Simulation summary

At the r2SCAN meta-GGA level, RuIr4Ni (Amm2) shows a D(E) averaged from about 0.2 eV below to about 0.2 eV above E<sub>F</sub> of 1.252 states/eV per atom.

According to DFT (PBEsol), Ge2 K2 O7 Pb1 Sr1 (No. 143) has a formation energy per atom of -1.82 eV atom⁻¹.

At the GFN1-xTB (tight binding) level, InB6As7 (R3) shows a lowest optical-branch frequency at the BZ center (negative for an imaginary mode) of 93.05 cm⁻¹.

According to PET-MAD-S 1.6+D3(BJ) (machine-learned potential), C<sub>6</sub>H<sub>12</sub>Se<sub>2</sub> (No. 2) has a volume per atom of 10.4 Å3/atom.